Simulation summary

Cd2SeS (P3m1), 2 + 2 superlattice by DFT (PBEsol) => atomic volume 26.5 Å^3/atom
rhombohedral Mo3Cr3Ge2 (R32, rhombohedral), (1,1) superlattice by SevenNet-0 (machine-learned potential) => atomic volume 13.7 Å^3/atom